r2SCAN gives an O atom (bonded to 1 In and 2 Ga; 3.21 Å from the defect) at interstitial H (charge +1; as a hydroxyl; nearest metals In at 2.5 Å, In at 2.6 Å, In at 2.7 Å, Zn at 2.9 Å and Ga at 3.2 Å) in a-InGaZnO4 at a low density of 4.75 g/cm³ (remark: such values missed their lab check; a learned potential made the glass) a NQCC C_Q for ¹⁷O of 5.22 MHz and a η (EFG) of 0.42.